Calculated properties

orthorhombic ZnHg<sub>2</sub>SeTe<sub>2</sub> (Imm2, orthorhombic), -3.6% uniaxial strain along [100], other dimensions held by DFT-PBEsol (remark: without LO-TO splitting) => top zone-centre optical mode 197 1/cm
cubic Cd<sub>4</sub>Se<sub>3</sub>O (P-43m, cubic) by DFT-HSE06 => computed energy gap 0.8 eV
tetragonal Ag<sub>3</sub>Y<sub>2</sub> (I4/mmm, tetragonal), on the lattice of Sc2Ag3 by DFT-PBEsol => lowest ω<sub>opt</sub>(Γ) (< 0 if imaginary) 106.4 1/cm
tetragonal Ga<sub>3</sub>Os (P4<sub>2</sub>/mnm, tetragonal), at 9 GPa by DFT-r2SCAN => change in cell volume -5.680 %
trigonal LuBaO<sub>6</sub>Br (P312, trigonal) by DFT-r2SCAN => volume 16 Å³ per atom
orthorhombic RhPt<sub>3</sub>Mo<sub>4</sub> (Cmm2, orthorhombic) by DFT-HSE06 => density of states within about 0.2 eV of the Fermi energy 0.455 states/eV per atom
monoclinic Zn<sub>2</sub>Hg<sub>3</sub>CdSe<sub>6</sub> (Cm, monoclinic) by DFT-HSE06 => volume 27 Å³ per atom
Sr3BAsO3 (P63/mmc) by DFT-r2SCAN => computed smallest valence-to-conduction band gap at the same k-point 2.685 eV